Simulation summary

[hybrid DFT (HSE06)] ordered Zr0.5Ti0.5Sb (001) in P21, film thickness 11.0 Å: electronic DOS in a window of about ±0.2 eV centered on the Fermi energy = 0.386 states/eV per atom
[DFT (LDA)] LaRhGe in C2/m: electronic DOS in a window of about ±0.2 eV centered on the Fermi energy = 0.490 states/eV per atom
[hybrid DFT (HSE06)] molybdenum(IV) oxide, (110) film, roughly 10 angstroms thick: electronic DOS in a window of about ±0.2 eV centered on the Fermi energy = 0.311 states/eV per atom
[DFT (r2SCAN)] Ca3Ga2Ge4 in C2/m: electronic DOS in a window of about ±0.2 eV centered on the Fermi energy = 0.099 states/eV per atom